Calculated properties

| Formula | Symmetry | System | Functional | Remark | Result |
|---|---|---|---|---|---|
| tetragonal CoSn4 | I4_1/acd | - | DFT (PBEsol) | - | volume per atom 22 A^3/atom |
| ZrCuGeAs | P4/nmm | (100) surface, 3.7 Å film | r2SCAN meta-GGA | - | theoretical bandgap 0.0 eV |
| cubic CaYAuGe | F-43m | Al_Ge, 1/8 substitution | r2SCAN meta-GGA | - | substitution energy 0.7 eV |
| tetragonal KHBr2 | I4/mcm | S_Br, 1/16 substitution | optB86b-vdW | - | net μ_spin per cell 1 μ_B; highest spin magnetic moment among all atomic sites 0.451 μ_B |
| AgIn3 | P-6m2 | - | DFT (PBEsol) | - | volume per atom 23 A^3/atom |
| monoclinic ZnSb2(100) | P2_1/c | film thickness 9.8 Å | r2SCAN meta-GGA | - | electron affinity (EA) 3.7 eV |
| hexagonal FeCN2 | P6_3/mmc | - | r2SCAN meta-GGA | not the ground state | highest spin magnetic moment among all atomic sites 3.573 μ_B |
| monoclinic ordered Hg0.6Zn0.4Se | Cm | Bi_Hg (site 2 of 3), 1/9 substitution | r2SCAN meta-GGA | doubtful | substitution energy 0.5 eV |
| Sc3BC3 | P4/mmm | neutral Sc vacancy (6-fold site), 28-atom cell, from the pure elements | SOGGA | doubtful: it includes the strain energy of another functional's geometry | formation energy E_f 7.8 eV |
| monoclinic NbCr2Se6 | C2/m | - | HSE06 hybrid DFT | - | highest spin magnetic moment among all atomic sites 3.085 μ_B |
| tetragonal ordered Mg0.5Zn0.5La(110) | P4/mmm | film thickness 10.7 Å | HSE06 hybrid DFT | - | vacuum work function 2.8 eV |
| tetragonal MnPd4Al5(110) | P4/mmm | film thickness 8.5 Å | r2SCAN meta-GGA | doubtful | spin polarization around the Fermi energy -9.74 % |